compound & symmetry & method & result & measured \\
\hline
kieserite (MgSO₄·H₂O) & - & HSE06+D3 & calculated least direct gap 7.84 eV; density 2.64 g/cm³; energy above competing phases -24 meV/atom & density = 2.57 g/cm³ (monoclinic, 298 K) \\
cubic HgAl₂S₄ & Fd3̄m, cubic & HSE & calculated least direct gap 2.41 eV & - \\
rhombohedral LaAlH₆ & R3̄m, rhombohedral & r2SCAN+rVV10 & calculated least direct gap 3.49 eV & - \\
NaHfON & P2/m & r2SCAN+rVV10 & calculated least direct gap 1.95 eV & - \\
FrCsSe2 & R3m & HSE & calculated least direct gap 2.80 eV & - \\
La4Cu3ReO12 & R3m & r²SCAN & calculated least direct gap 0.19 eV & - \\
Ba2Lu2S5 & Cmcm & HSE & calculated least direct gap 2.53 eV & - \\
monoclinic K₂CrCl₄ & C2/m, monoclinic & r2SCAN+rVV10 & calculated least direct gap 1.81 eV & - \\
cubic ZrIrZnAl & F4̄3m, cubic & r2SCANh & calculated least direct gap 1.50 eV; density 9.86 g/cm³ & - \\
tetragonal Cs₂AgAsBr₆ & P4mm, tetragonal & HSE & calculated least direct gap 0.60 eV & - \\
tetragonal Ca₄P₂O & I4/mmm, tetragonal & HSE & calculated least direct gap 2.27 eV & - \\
tetragonal La₂PdPtBi₂ & P4̄m2, tetragonal & HSE & calculated least direct gap 0.27 eV; density 10.05 g/cm³; energy above competing phases 0 meV/atom & - \\
alpha-As₂Se₃ & - & HSE & calculated least direct gap 2.24 eV & As2Se3 (phase not stated): smallest direct gap = 2.0 eV (single crystal, 300 K, optical absorption) \\
triclinic NH₄PCl₄ & P1̄, triclinic & r2SCAN+D4 & calculated least direct gap 4.00 eV & - \\
tetragonal KAg₂NbS₄ & I4̄2m, tetragonal & HSE & calculated least direct gap 1.10 eV & - \\
Cs5MnO4 & P-1 & r²SCAN & calculated least direct gap 1.04 eV & - \\
scheelite KReO₄ & - & HSE & calculated least direct gap 5.88 eV; calculated band gap with spin-orbit coupling 5.85 eV; density 4.50 g/cm³; energy above competing phases -207 meV/atom & density = 4.68 g/cm³ (tetragonal) \\
tetragonal UNpCl₈ & I4̄, tetragonal & r2SCAN+U & calculated least direct gap 1.22 eV & - \\
orthorhombic K₂Ni₃Se₄ & Fddd, orthorhombic & HSE & calculated least direct gap 1.85 eV & - \\
LiF & P6422 & HSE & calculated least direct gap 10.28 eV; density 2.40 g/cm³; energy above competing phases 65 meV/atom & LiF (Fm-3m): band gap = 13.6 eV (direct); LiF (cubic, Fm-3m): density = 2.64 g/cm³ (298 K) \\
CsTl4I5 & P4/mmm & HSE & calculated least direct gap 2.80 eV & - \\
cubic Ra₂ScNbO₆ & Fm3̄m, cubic & HSE & calculated least direct gap 4.25 eV & - \\
tetragonal PbHgF₈ & P4/mbm, tetragonal & HSE & calculated least direct gap 3.56 eV & - \\
tetragonal LiBiMo₂O₈ & I4̄, tetragonal & HSE & calculated least direct gap 3.98 eV & - \\
Na2TiO3 & Cmc21 & HSE & calculated least direct gap 5.94 eV & - \\
orthorhombic GeTe & Pnma, orthorhombic & HSE & calculated least direct gap 0.84 eV & - \\
tetragonal Pb₃CdO₄Br₂ & I4̄m2, tetragonal & HSE & calculated least direct gap 1.53 eV & - \\
monoclinic Li₄Ni₃Fe₄O₁₁ & C2/m, monoclinic & r2SCAN+U & calculated least direct gap 2.09 eV & - \\
trigonal K₂LiCoBr₆ & P3̄m1, trigonal & HSE & calculated least direct gap 2.73 eV & - \\
Be2SeS & I-42d & r2SCAN+rVV10 & calculated least direct gap 3.20 eV & - \\
Tl3NbS4 & I-43m & HSE & calculated least direct gap 3.13 eV & optical gap = 2.5 eV (optical transmittance edge) \\
orthorhombic BiVO₄ & Cmcm, orthorhombic & GGA-PBE & calculated least direct gap 0.47 eV & - \\